Relaxed structures from a DFT study of these cases:
- N on O's site near the interface of amorphous HfO2 on amorphous InGaZn4O7
- N on O's site with added H near the interface of amorphous HfO2 on amorphous InGaZn4O7

They can include metastable forms and reference structures, such as a clean host or a free molecule. Learned potentials proposed many of the starting structures, and made any amorphous part.

A periodic cell (Ga11Hf40In11NO156Zn44, charge +5), relaxed in r2SCAN:
263
Lattice="11 0 0 0 11 0 0 0 26.5684" pbc="T T T"
O 4.399 8.586 0.09
O 2.906 6.501 0.616
O 10.904 7.169 0.61
In 1.532 2.546 0.753
O 6.761 9.015 0.927
O 9.666 9.576 0.866
Zn 0.127 10.853 1
Zn 7.277 7.136 1.11
O 6.117 5.578 1.293
Zn 2.782 8.407 1.289
Zn 5.796 1.796 1.443
O 1.324 4.486 1.379
O 1.788 9.98 1.49
O 5.098 10.977 1.55
In 7.942 10.586 1.584
O 10.82 1.628 1.948
Zn 4.354 6.012 1.911
Zn 3.256 0.037 2.188
Zn 10.069 8.047 2.169
O 7.716 1.5 2.287
O 2.572 1.855 2.43
O 5.276 3.28 2.546
Zn 5.528 9.201 2.483
O 8.83 4.144 2.595
Zn 6.858 4.314 2.611
Ga 9.253 2.383 2.706
O 8.363 7.296 2.781
O 4.223 7.867 2.76
Zn 1.449 5.216 3.094
O 3.371 5.502 3.613
O 6.958 10.012 3.647
Zn 0.902 1.807 3.653
In 3.636 3.236 3.706
O 0.063 6.36 3.824
O 10.171 9.129 3.919
In 8.91 5.698 4.047
O 3.837 10.582 4.085
O 1.615 3.518 4.337
Ga 3.618 7.216 4.386
Zn 5.636 0.176 4.475
O 9.846 1.85 4.464
O 6.961 4.833 4.534
Zn 8.1 8.686 4.452
O 2.094 8.313 4.591
Zn 10.012 10.914 4.707
Ga 0.308 7.918 4.79
O 4.931 2.055 5.018
O 1.094 0.281 5.137
Ga 2.561 10.019 5.212
Zn 6.295 3.333 5.455
Zn 0.701 4.713 5.561
O 8.013 7.177 5.652
O 9.758 4.916 5.833
O 4.776 7.335 5.797
Zn 6.316 6.138 5.865
Zn 9.382 3.006 6.061
O 8.808 10.343 6.138
O 10.914 7.945 6.575
O 5.799 10.796 6.598
Ga 0.952 1.352 6.663
Zn 4.376 1.4 6.694
O 1.925 5.76 6.682
O 7.629 2.327 6.765
Ga 7.581 0.424 6.921
O 0.254 2.997 6.882
O 5.34 4.598 6.855
O 3.084 9.516 6.93
Zn 5.044 8.872 6.95
In 9.242 6.559 7.249
Zn 3.685 5.391 7.389
O 2.615 1.143 7.453
Zn 10.056 9.504 7.495
O 10.83 0.369 7.826
Zn 1.51 7.393 7.81
Zn 1.031 4.392 8.052
O 7.699 5.347 8.202
In 6.454 3.608 8.415
O 5.073 2.016 8.451
O 10.815 5.841 8.54
Ga 2.416 10.432 8.452
O 9.135 8.243 8.712
O 5.98 8.269 8.667
O 7.507 0.07 8.789
Zn 5.569 0.181 8.821
O 2.725 4.089 8.884
O 1.143 9.095 8.916
O 3.26 6.927 8.961
Zn 3.21 2.268 9.246
Ga 0.088 0.928 9.53
O 4.006 10.341 9.465
O 0.08 3.027 9.696
In 6.676 6.371 9.656
Zn 4.309 8.377 9.758
O 1.841 0.755 9.912
In 7.653 9.17 9.906
O 5.337 4.784 10.048
Ga 10.228 5.917 10.227
In 3.26 5.42 10.436
Zn 7.894 1.124 10.453
O 7.22 2.893 10.493
N 10.633 3.785 10.576
O 9.81 0.541 10.727
In 0.155 8.799 10.718
O 8.559 5.751 10.938
O 3.856 2.058 11.151
O 0.49 6.752 11.23
O 6.679 7.716 11.237
Zn 5.418 3.237 11.397
O 9.221 8.695 11.419
O 7.106 10.679 11.472
In 3.413 10.963 11.509
O 10.182 3.298 11.628
Zn 8.111 4.052 11.741
O 4.291 9.009 11.687
O 1.618 9.747 11.929
O 2.144 4.522 12.024
O 3.965 6.511 12.159
Zn 10.354 1.322 12.398
Zn 2.438 2.64 12.35
Zn 8.348 7.13 12.436
Zn 2.665 8.105 12.416
Ga 5.315 7.74 12.649
Zn 8.654 10.072 12.628
Zn 0.788 5.698 12.978
O 1.019 1.517 13.222
O 5.124 3.934 13.206
Zn 6.168 10.943 13.202
O 4.276 0.39 13.441
Zn 3.52 5.084 13.486
O 8.205 3.985 13.609
O 6.636 6.859 13.646
O 9.082 0.83 13.724
Zn 1.038 10.543 13.657
O 9.65 6.522 13.794
O 1.652 7.32 13.786
O 6.514 1.771 13.931
O 10.282 9.655 13.898
Zn 6.467 4.932 14.127
O 7.295 9.578 14.183
O 2.912 2.839 14.289
O 0.226 4.429 14.388
Zn 10.859 7.906 14.42
Ga 8.177 2.252 14.452
O 4.563 8.337 14.558
Hf 4.789 2.352 14.77
Hf 1.061 2.738 15.065
O 2.064 9.957 15.118
Zn 4.043 10.254 15.092
Hf 9.447 5.115 15.252
O 3.199 5.7 15.253
Hf 8.965 10.198 15.387
Hf 6.719 7.872 15.479
O 9.343 3.022 15.698
O 7.457 5.5 15.729
Hf 2.678 7.646 15.655
O 8.616 8.234 16.05
O 5.103 3.864 16.081
O 4.827 0.863 16.154
O 0.532 1.252 16.244
O 0.743 7.696 16.195
O 7.926 0.765 16.261
O 1.941 3.452 16.735
O 10.361 9.881 16.739
O 6.101 9.379 16.815
O 5.687 6.851 16.916
Hf 3.422 4.791 17.055
O 9.805 5.885 17.075
O 3.202 9.183 17.067
Hf 1.377 10.427 17.063
Hf 9.048 2.077 17.53
Hf 6.08 0.31 17.61
Hf 6.597 5.014 17.557
O 3.159 6.729 17.59
Hf 10.288 7.874 17.58
O 7.58 3.339 17.988
Hf 4.716 8.226 18.041
O 2.29 0.775 18.188
O 10.404 3.504 18.193
Hf 1.113 2.332 18.43
O 10.424 0.915 18.519
O 4.866 4.609 18.546
O 0.732 9.146 18.635
O 7.773 0.739 18.815
O 7.75 6.068 18.828
O 8.892 8.721 18.941
O 5.056 10.114 18.893
O 2.354 4.04 19.125
O 5.34 1.715 19.214
Hf 9.57 5.114 19.21
O 0.186 6.602 19.192
Hf 9.373 10.644 19.704
O 5.617 7.566 19.778
Hf 4.233 3.39 20.098
Hf 7.698 7.726 20.298
O 8.708 3.593 20.381
Hf 1.666 5.582 20.362
Hf 4.45 0.103 20.501
O 0.751 2.072 20.458
Hf 7.226 2.104 20.538
Hf 1.227 8.873 20.514
O 2.519 10.381 20.623
O 2.694 7.426 20.664
O 10.889 4.686 20.84
O 9.009 1.154 20.995
O 8.949 6.402 21.01
O 10.922 10.378 21.032
O 3.417 1.786 21.094
O 5.935 3.629 21.087
O 8.353 9.572 21.286
O 6.226 0.545 21.412
O 3.408 4.828 21.363
Hf 10.173 2.756 21.557
Hf 4.685 7.447 21.663
O 4.758 9.518 21.795
Hf 1.656 0.835 21.851
O 0.006 7.905 22.029
O 6.726 8.02 22.154
O 1.336 5.803 22.462
Hf 10.081 5.94 22.616
O 5.704 5.954 22.584
O 7.605 2.523 22.683
Hf 6.611 10.04 22.719
O 1.489 3.014 22.785
Hf 9.949 9.9 22.883
O 10.854 1.079 22.97
O 1.518 9.665 22.969
Hf 6.444 4.154 23.065
O 10.165 3.921 23.237
Hf 2.747 4.403 23.29
O 3.588 7.474 23.369
O 8.202 5.49 23.524
Hf 1.543 7.639 23.493
O 4.563 3.454 23.615
O 8.294 10.877 23.584
O 2.579 0.854 23.678
O 8.904 8.223 23.738
Hf 7.094 7.135 24.107
O 5.696 0.589 24.212
Hf 0.362 2.467 24.519
O 6.071 8.928 24.496
Hf 7.68 1.5 24.647
O 10.926 6.735 24.554
Hf 4.085 1.814 24.835
O 2.413 5.747 24.809
O 10.749 9.75 24.795
Hf 1.84 10.422 24.946
O 7.131 3.567 25.03
Zn 9.046 4.15 25.007
O 9.465 2.077 25.164
O 5.589 6.071 25.186
O 2.336 3.02 25.297
O 2.098 8.425 25.309
Hf 3.92 7.147 25.422
O 10.916 4.15 25.737
Hf 9.821 8.162 25.684
O 3.626 0.026 25.821
O 8.14 7.1 25.922
O 0.864 0.949 25.993
Hf 5.525 10.181 26.083
O 7.205 0.423 26.319
Zn 5.845 4.387 26.3
O 4.992 2.619 26.402
Hf 1.03 5.719 26.373

A periodic cell (Ga11Hf40In11NO156Zn44, charge +3), relaxed in r2SCAN:
263
Lattice="11 0 0 0 11 0 0 0 26.5684" pbc="T T T"
O 4.357 8.57 0.207
O 10.9 7.125 0.55
O 2.912 6.472 0.656
O 9.672 9.508 0.816
In 1.45 2.476 0.861
O 6.71 8.977 0.978
Zn 0.154 10.758 1.01
Zn 7.264 7.106 1.084
O 6.099 5.55 1.298
O 1.279 4.453 1.447
Zn 5.816 1.773 1.489
Zn 2.8 8.336 1.484
O 1.776 9.904 1.617
In 7.952 10.514 1.568
O 5.084 10.961 1.57
O 10.806 1.55 1.976
Zn 4.364 6.011 2
Zn 3.247 0.003 2.234
O 7.732 1.44 2.24
Zn 10.106 7.942 2.161
O 2.549 1.802 2.503
O 5.308 3.235 2.612
O 8.83 4.113 2.577
Zn 6.854 4.33 2.647
Zn 5.483 9.131 2.56
Ga 9.24 2.351 2.692
O 8.357 7.243 2.735
O 4.198 7.783 2.937
Zn 1.411 5.194 3.168
O 3.373 5.411 3.63
Zn 0.875 1.786 3.733
In 3.631 3.197 3.732
O 0.035 6.483 3.652
O 6.965 9.977 3.65
O 10.135 9.139 3.887
In 8.961 5.671 4.039
O 3.871 10.546 4.096
O 9.824 1.831 4.444
O 1.606 3.507 4.353
Zn 8.092 8.608 4.382
Zn 5.661 0.13 4.521
O 7.034 4.777 4.584
Ga 3.522 7.03 4.63
O 2.093 8.31 4.582
Zn 9.974 10.898 4.681
Ga 0.302 7.949 4.76
O 4.917 1.989 5.037
O 1.096 0.222 5.155
Ga 2.591 9.981 5.216
Zn 6.27 3.286 5.441
O 8.123 7.126 5.59
Zn 0.893 4.683 5.738
O 9.916 4.908 5.791
O 4.891 7.294 5.849
Zn 9.389 3.023 6.02
Zn 6.423 6.059 5.993
O 8.855 10.397 6.176
O 2.231 6.001 6.287
O 10.959 7.946 6.556
O 5.835 10.77 6.624
Ga 0.932 1.223 6.713
Zn 4.355 1.357 6.719
O 0.284 2.901 6.749
O 7.647 2.328 6.759
O 5.276 4.464 6.831
O 3.133 9.559 6.942
Ga 7.603 0.435 6.954
Zn 5.073 8.847 6.971
In 9.351 6.521 7.224
Zn 3.671 5.329 7.426
O 2.6 1.149 7.515
Zn 10.066 9.482 7.501
Zn 1.565 7.308 7.743
O 7.608 5.37 7.905
O 10.933 0.244 7.954
Zn 0.849 3.959 8.263
In 6.437 3.562 8.397
O 0.041 5.775 8.406
O 5.064 1.965 8.46
Ga 2.381 10.427 8.497
O 9.035 8.202 8.554
O 6.003 8.275 8.749
Zn 5.578 0.135 8.84
O 7.522 0.079 8.818
O 2.674 4.09 8.841
O 3.294 6.887 8.926
O 1.276 8.965 8.941
Zn 3.214 2.259 9.269
O 10.624 2.882 9.461
In 6.8 6.353 9.512
O 3.995 10.328 9.487
Ga 0.053 1.049 9.632
Zn 4.274 8.37 9.751
In 7.764 9.166 9.888
O 1.815 0.686 10
O 5.356 4.85 9.998
Ga 10.575 5.524 10.171
O 7.178 2.89 10.425
In 3.21 5.45 10.446
Zn 7.922 1.15 10.479
N 0.103 3.663 10.65
O 8.776 5.695 10.613
In 0.484 8.623 10.793
O 9.816 0.577 10.899
O 3.875 2.083 11.144
O 0.658 6.587 11.199
O 7.001 7.543 11.229
O 9.485 8.707 11.293
Zn 5.446 3.285 11.381
Zn 8.307 4.043 11.54
O 7.275 10.594 11.505
In 3.461 10.968 11.537
O 10.181 3.473 11.712
O 4.569 9.066 11.67
O 2.302 4.577 12.133
O 3.996 6.585 12.125
Zn 8.759 7.046 12.108
O 1.815 9.632 12.114
Zn 2.362 2.678 12.25
Ga 5.519 7.646 12.338
Zn 9.039 10.262 12.383
Zn 10.298 1.728 12.455
Zn 2.93 8.155 12.888
Zn 0.817 5.574 13.025
O 1.04 1.533 13.136
O 5.193 3.969 13.19
Zn 6.173 10.789 13.167
O 4.303 0.358 13.456
O 8.178 4.057 13.473
Zn 3.631 5.116 13.506
Zn 1.026 10.6 13.635
O 6.513 1.715 13.722
O 9.683 6.452 13.683
O 9.15 0.94 13.816
O 6.3 6.949 13.805
O 1.488 7.218 13.918
O 10.279 9.715 13.88
Zn 6.525 5.018 14.071
O 3.002 2.813 14.23
Ga 8.082 2.352 14.336
O 7.193 9.548 14.307
Zn 10.725 7.929 14.414
O 0.243 4.2 14.476
O 3.837 8.55 14.648
Hf 4.846 2.326 14.668
Hf 1.175 2.529 15.065
Hf 9.478 5.072 15.195
Zn 3.756 10.435 15.221
O 1.85 0.045 15.307
O 3.183 5.663 15.27
Hf 8.843 10.303 15.284
Hf 6.8 7.829 15.558
O 7.499 5.628 15.715
O 8.893 3.183 15.768
Hf 2.511 7.547 15.782
O 8.712 8.228 15.95
O 5.202 3.859 16.036
O 4.824 0.913 16.148
O 7.774 0.789 16.231
O 0.649 8.267 16.218
O 0.054 1.615 16.447
O 2.059 3.339 16.733
O 6.023 9.324 16.81
O 9.944 5.975 16.904
O 5.61 6.813 16.929
O 10.035 10.135 16.875
Hf 3.476 4.732 17.018
O 2.984 9.2 17.111
Hf 1.101 10.553 17.142
Hf 9.073 2.002 17.472
Hf 6.63 4.914 17.481
Hf 6.074 0.291 17.56
O 3.063 6.653 17.639
Hf 10.15 7.93 17.558
Hf 4.615 8.235 18.011
O 2.142 0.851 18.17
O 7.556 3.25 18.162
O 10.306 3.571 18.225
Hf 1.042 2.457 18.453
O 4.908 4.574 18.513
O 10.466 0.994 18.659
O 7.759 6.061 18.741
O 7.8 0.648 18.76
O 8.685 8.701 18.809
O 0.359 9.29 18.822
O 4.981 10.113 18.857
O 2.334 4.096 19.129
O 0.126 6.612 19.144
O 5.328 1.707 19.169
Hf 9.518 5.125 19.264
Hf 9.442 10.56 19.619
O 5.561 7.578 19.748
Hf 4.242 3.44 20.083
Hf 1.625 5.677 20.284
Hf 7.641 7.752 20.275
Hf 4.419 0.147 20.441
Hf 7.24 2.089 20.402
O 0.733 2.228 20.54
O 8.626 3.683 20.493
O 2.466 10.52 20.544
O 2.665 7.52 20.575
Hf 1.221 8.983 20.603
O 8.978 1.143 20.913
O 10.857 4.746 20.861
O 8.896 6.448 21.015
O 3.416 1.854 21.072
O 5.921 3.562 21.106
O 10.928 10.488 21.139
O 3.507 5.029 21.246
O 8.49 9.471 21.184
O 6.201 0.551 21.371
Hf 10.063 2.76 21.599
Hf 4.653 7.432 21.623
Hf 1.641 0.941 21.827
O 4.623 9.546 21.776
O 10.98 7.976 22.041
O 6.645 8.139 22.152
O 1.35 5.895 22.39
O 5.782 5.962 22.533
Hf 10.078 5.96 22.603
O 7.686 2.508 22.694
Hf 9.802 9.855 22.812
Hf 6.342 10.14 22.821
O 1.732 9.626 22.896
O 10.877 1.229 22.963
O 1.705 3.193 22.955
Hf 6.506 4.125 23.045
Hf 2.909 4.652 23.192
O 10.226 3.955 23.254
O 3.556 7.274 23.33
O 8.197 5.472 23.529
Hf 1.517 7.676 23.503
O 8.177 10.824 23.535
O 2.5 0.943 23.701
O 4.596 3.51 23.668
O 8.865 8.162 23.695
Hf 7.042 7.136 24.044
O 5.633 0.583 24.206
Hf 0.46 2.5 24.541
O 10.92 6.703 24.521
O 5.897 8.871 24.541
O 10.795 9.629 24.646
Hf 7.708 1.488 24.66
Hf 4.023 1.895 24.894
O 2.416 5.709 24.865
Hf 1.842 10.429 24.892
O 7.154 3.546 25.028
Zn 9.073 4.125 24.983
O 9.493 2.045 25.122
O 5.563 6.062 25.17
O 2.169 8.442 25.279
Hf 3.905 7.165 25.475
O 2.34 2.922 25.57
Hf 9.809 8.115 25.644
O 3.599 0.03 25.807
O 10.905 4.112 25.776
O 8.097 7.116 25.883
O 0.813 0.852 25.989
Hf 5.465 10.165 26.156
O 7.212 0.334 26.28
Zn 5.859 4.388 26.281
O 5.075 2.582 26.416
Hf 1.05 5.65 26.42

A periodic cell (Ga11Hf40In11NO156Zn44, charge +4, net moment 1 μB), relaxed in r2SCAN:
263
Lattice="11 0 0 0 11 0 0 0 26.5684" pbc="T T T"
O 4.418 8.591 0.129
O 2.946 6.493 0.628
O 10.932 7.138 0.564
In 1.498 2.494 0.845
O 9.706 9.527 0.82
O 6.78 9.006 0.916
Zn 0.18 10.786 0.993
Zn 7.286 7.119 1.065
O 6.131 5.555 1.277
Zn 2.824 8.382 1.347
O 1.354 4.473 1.431
Zn 5.821 1.784 1.468
In 7.992 10.555 1.545
O 5.105 10.97 1.54
O 1.804 9.926 1.594
Zn 4.375 5.978 1.935
O 10.827 1.573 1.962
Zn 3.279 0.005 2.235
O 7.739 1.468 2.242
Zn 10.122 7.97 2.161
O 2.568 1.798 2.501
Zn 5.552 9.186 2.471
O 5.274 3.263 2.566
O 8.83 4.12 2.571
Zn 6.854 4.309 2.621
Ga 9.259 2.362 2.69
O 8.371 7.268 2.728
O 4.272 7.831 2.796
Zn 1.442 5.232 3.144
O 3.386 5.481 3.634
O 6.983 10.002 3.634
Zn 0.892 1.766 3.713
In 3.631 3.216 3.726
O 0.038 6.449 3.699
O 10.167 9.133 3.898
In 8.923 5.679 4.02
O 3.864 10.518 4.108
O 1.608 3.508 4.314
O 9.838 1.829 4.443
Ga 3.667 7.181 4.431
Zn 8.1 8.627 4.369
Zn 5.652 0.117 4.519
O 6.986 4.784 4.555
O 2.126 8.271 4.627
Zn 9.985 10.895 4.692
Ga 0.318 7.93 4.774
O 4.905 1.997 5.03
O 1.097 0.234 5.183
Ga 2.576 9.983 5.239
Zn 6.268 3.286 5.44
Zn 0.749 4.623 5.622
O 8.06 7.14 5.579
O 9.812 4.892 5.782
O 4.849 7.308 5.821
Zn 9.362 2.993 6.034
Zn 6.374 6.062 5.955
O 8.848 10.391 6.178
O 10.938 7.947 6.562
O 5.816 10.766 6.616
Ga 0.921 1.257 6.738
Zn 4.338 1.365 6.714
O 1.957 5.705 6.662
O 7.621 2.316 6.761
O 0.242 2.919 6.813
O 5.278 4.494 6.834
Ga 7.584 0.421 6.95
Zn 5.051 8.844 6.978
O 3.116 9.548 6.961
In 9.282 6.54 7.196
Zn 3.661 5.298 7.439
O 2.59 1.137 7.537
Zn 10.05 9.482 7.513
Zn 1.483 7.282 7.822
O 10.9 0.267 7.965
O 7.608 5.357 7.967
Zn 0.976 4.213 8.112
In 6.428 3.565 8.401
O 5.057 1.968 8.455
O 10.885 5.824 8.458
Ga 2.377 10.4 8.509
O 9.023 8.2 8.58
O 5.975 8.262 8.73
Zn 5.555 0.135 8.831
O 7.499 0.067 8.816
O 2.693 4.046 8.936
O 3.271 6.874 8.957
O 1.227 8.967 8.975
Zn 3.204 2.22 9.29
O 10.87 2.905 9.532
In 6.745 6.351 9.537
O 3.991 10.312 9.496
Ga 0.06 0.97 9.659
Zn 4.253 8.352 9.755
In 7.721 9.159 9.889
O 1.814 0.641 10.027
O 5.348 4.824 10.025
Ga 10.377 5.714 10.178
O 7.19 2.884 10.434
Zn 7.869 1.124 10.487
N 10.781 3.781 10.541
In 3.219 5.421 10.469
O 8.634 5.697 10.738
In 0.422 8.648 10.839
O 9.778 0.554 10.878
O 3.897 2.024 11.157
O 0.567 6.597 11.229
O 6.907 7.583 11.233
O 9.413 8.689 11.329
Zn 5.44 3.252 11.388
O 7.212 10.588 11.507
O 10.142 3.386 11.631
Zn 8.193 4.034 11.644
In 3.449 10.921 11.557
O 4.484 9.011 11.681
O 2.21 4.504 12.095
O 1.766 9.628 12.144
O 3.942 6.531 12.171
Zn 8.596 7.086 12.223
Zn 2.457 2.619 12.323
Ga 5.449 7.616 12.383
Zn 8.941 10.223 12.429
Zn 10.297 1.627 12.454
Zn 2.871 8.13 12.896
Zn 0.786 5.566 13.023
O 1.032 1.537 13.136
O 5.154 3.946 13.186
Zn 6.136 10.778 13.195
O 4.266 0.331 13.488
O 8.152 4.019 13.536
Zn 3.561 5.057 13.513
O 6.49 1.707 13.714
O 9.634 6.452 13.709
Zn 1.015 10.594 13.678
O 9.114 0.923 13.798
O 6.339 6.915 13.788
O 1.452 7.191 13.935
O 10.258 9.712 13.899
Zn 6.465 4.971 14.133
O 2.99 2.816 14.264
O 7.201 9.524 14.283
Ga 8.05 2.3 14.414
O 0.201 4.182 14.448
Zn 10.699 7.92 14.43
O 3.833 8.512 14.621
Hf 4.835 2.29 14.686
Hf 1.147 2.533 15.077
Hf 9.46 5.067 15.215
O 1.833 0.058 15.332
O 3.165 5.651 15.274
Hf 8.825 10.285 15.298
Zn 3.721 10.39 15.285
Hf 6.806 7.798 15.563
O 7.491 5.622 15.734
O 8.873 3.192 15.81
Hf 2.505 7.544 15.794
O 5.21 3.846 16.024
O 8.714 8.204 15.955
O 7.761 0.824 16.181
O 4.816 0.891 16.16
O 0.646 8.3 16.22
O 10.984 1.563 16.373
O 2.004 3.366 16.739
O 6.06 9.312 16.814
O 9.947 5.956 16.935
O 5.609 6.795 16.926
O 9.955 10.126 16.924
Hf 3.465 4.728 17.02
O 3.047 9.184 17.073
Hf 1.006 10.633 17.162
Hf 9.089 1.977 17.474
Hf 6.639 4.891 17.501
Hf 6.073 0.284 17.57
O 3.058 6.64 17.645
Hf 10.172 7.923 17.569
Hf 4.633 8.227 18.008
O 2.147 0.891 18.137
O 7.548 3.21 18.2
O 10.302 3.535 18.239
Hf 1.06 2.482 18.506
O 4.91 4.563 18.503
O 10.541 0.94 18.617
O 7.826 0.622 18.716
O 7.763 6.042 18.748
O 8.728 8.68 18.849
O 0.393 9.294 18.806
O 4.993 10.107 18.861
O 2.353 4.102 19.135
O 0.158 6.623 19.141
O 5.341 1.701 19.152
Hf 9.546 5.139 19.26
Hf 9.452 10.553 19.617
O 5.581 7.562 19.745
Hf 4.257 3.441 20.087
Hf 7.264 2.121 20.34
Hf 1.654 5.692 20.29
Hf 7.65 7.741 20.277
Hf 4.452 0.149 20.454
O 0.73 2.235 20.549
O 8.638 3.73 20.497
O 2.486 10.532 20.546
O 2.691 7.533 20.576
Hf 1.246 8.994 20.592
O 9.01 1.188 20.829
O 10.884 4.753 20.859
O 8.937 6.465 20.998
O 3.433 1.859 21.064
O 5.949 3.564 21.087
O 10.927 10.481 21.124
O 3.528 5.029 21.245
O 8.428 9.536 21.214
O 6.247 0.585 21.345
Hf 10.048 2.783 21.616
Hf 4.683 7.441 21.623
Hf 1.656 0.955 21.829
O 4.695 9.555 21.764
O 0.005 7.978 22.035
O 6.679 8.105 22.136
O 1.384 5.902 22.389
O 5.792 5.957 22.535
Hf 10.109 5.972 22.595
O 7.781 2.541 22.67
Hf 6.49 10.131 22.738
Hf 9.867 9.864 22.833
O 1.726 3.178 22.931
O 1.722 9.642 22.892
O 10.891 1.227 22.963
Hf 6.552 4.134 23.013
Hf 2.931 4.632 23.187
O 10.269 3.976 23.267
O 3.586 7.322 23.329
O 8.233 5.49 23.496
Hf 1.543 7.684 23.499
O 8.263 10.864 23.54
O 4.635 3.512 23.637
O 2.537 0.942 23.685
O 8.897 8.187 23.698
Hf 7.082 7.139 24.045
O 5.704 0.596 24.169
Hf 0.487 2.509 24.538
O 10.95 6.715 24.525
O 6.008 8.912 24.493
Hf 7.746 1.511 24.647
O 10.824 9.647 24.667
O 2.443 5.716 24.843
Hf 4.076 1.891 24.855
Hf 1.881 10.441 24.89
O 7.19 3.571 24.998
Zn 9.11 4.142 24.986
O 9.529 2.071 25.135
O 5.602 6.081 25.164
O 2.182 8.448 25.283
Hf 3.939 7.163 25.44
O 2.383 2.928 25.539
Hf 9.839 8.124 25.651
O 3.651 0.034 25.772
O 10.947 4.122 25.785
O 8.145 7.093 25.876
O 0.856 0.869 25.983
Hf 5.531 10.188 26.082
O 7.251 0.377 26.273
Zn 5.897 4.393 26.257
O 5.115 2.589 26.383
Hf 1.079 5.668 26.404
